Simulation summary

formula  space group  method  result
Cd4ZnS2Te3  R3m  GGA-PBEsol  E_form -0.46 eV per atom
AlZr4  I4/m  PBEsol+SOC  computed bandgap 0.00 eV
Y3PtZn2  P-3m1  HSE  E_form -0.73 eV per atom
GeZr2TiO8  Cmm2  MACE-MPA-0 (machine-learned potential)  E_form -2.93 eV per atom